First-principles data

With DFT-PBE, we obtain for W<sub>2</sub>MoO<sub>9</sub> (tungsten molybdenum oxide) [Cmmm] (+3.6% biaxial strain in the (001) plane) an average volume per atom of 16.4 A^3/atom.
Calculations on Li<sub>2</sub>TaPO<sub>6</sub> [R-3] with MACE-MPA-0+D3(BJ) (machine-learned potential) (remark: without LO-TO splitting) yield a maximum zone-center phonon frequency (no LO-TO splitting) of 878 1/cm.